r2SCAN shifted to the HSE06 gap predicts that MgSnO₃ [Pnma, orthorhombic] has a refractive index at 589 nm (along a) of 1.92, a refractive index at 589 nm (along b) of 1.92 and a refractive index at 589 nm (along c) of 1.91. r2SCAN+rVV10 shifted to the HSE06 gap gives LiPaSnS₄ [Imma, orthorhombic] a refractive index at 589 nm (along a) of 2.74, a refractive index at 589 nm (along b) of 3.19 and a refractive index at 589 nm (along c) of 2.98.